crystal & system & theory & remark & bond distance R(C–H) [Å] & length of the C–C bond [Å] & height relative to the topmost heavy atom of the surface before adsorption [Å] \\
\hline
a-SiO₂ (4.1 Si-CH₃/nm²) & C atom (in a molecule with no bond to the surface; bonded to 3 H and C; one of 3 alike) of intact adsorbed dicobalt hexacarbonyl tert-butylacetylene, 0.69 nm⁻² coverage & r2SCAN+rVV10 & one small patch, and a learned potential made the glass & 1.09 & 1.54 & 1.9 \\